Simulation summary

amorphous Al2O3 with a surface F density of 7.2 nm⁻², MoF6 adsorbed, simulation cell cross-section 1.11 nm²
functional: ωB97M-V//r²SCAN+rVV10
remark: not checked against measurements; a lower, reacted state exists; includes a rearrangement of the surface; one patch of a glass that a learned potential made; the slab has a lower form
molecular E_ads, negative for exothermic adsorption: -2.10 eV